Computed values

With MEAM (force field), we obtain for the Nb-Fe compound Nb5Fe (P4/mmm, tetragonal) a c44 of 31.33 GPa, a Poisson's ratio ν_H in the Hill approximation of 0.401, a longitudinal wave velocity of the polycrystalline aggregate of 5.105 km/s, a polycrystalline shear wave velocity of 2.073 km/s and an elastic Debye temperature θ_D of 272.6 K.

Calculations on CuAlSnSe4 (copper aluminum tin selenide) (I-4, tetragonal) with r²SCAN yield a formation energy from the elements of -0.61 eV per atom.